Computed values

formula & space group & system & functional & remark & result \\
\hline
GePdTi & P-62m & (10-10) surface plane, film 3.8 angstroms in thickness & PBEsol & - & work function 4.44 eV \\
cubic K3Sb & Fm-3m & (110) surface, 5.9 Å film & PBEsol & - & surface energy per unit area 0.22 J/m2 \\
Ga$_{3}$InS$_{2}$Se$_{2}$ & P3m1 & neutral Se-site vacancy (next to 3 In), 32-atom supercell, elemental reference states & MACE-MPA-0+D3(BJ) (machine-learned potential) & - & E$_{f}$ 1.51 eV \\
CN$_{5}$Ti$_{6}$ & C2/m & (010) surface plane, film 9.0 angstroms in thickness & optB88-vdW & doubtful: it includes the strain energy of another functional's geometry & surface energy per unit area 3.04 J/m2 \\